r2SCAN+SOC predicts that a W dopant on a Nb site in Nb2Ru6B in Fm-3m, No. 225 (substituted fraction x = 1/8) (remark: doubtful: the average over energy may be far from the value at the Fermi level itself, and can even change the other way) has a density of states within about 0.4 eV of the Fermi level of 0.636 states/eV per atom.
hybrid DFT (HSE06) gives a neutral vacancy on the Ag sublattice in KAgC2 in P4/mmm, No. 123 (32-atom host supercell, chemical potentials taken from the elemental phases) (remark: doubtful: it includes the strain energy of another functional's geometry) a defect formation energy of 3.6 eV.
SevenNet-l3i5 (machine-learned potential) predicts that Hf2Si in P-62m has an energy of formation of -0.6 eV/atom. As measured, Hf2Si (I4/mcm) has a formation enthalpy of -188.3 kJ/mol.
AM05 predicts that the (100) facet of Cs2RbNbOF5 in I4mm, No. 107 (slab thickness = 13.3 Å) (remark: doubtful: it includes the strain energy of another functional's geometry) has a surface energy of 0.3 J/m2.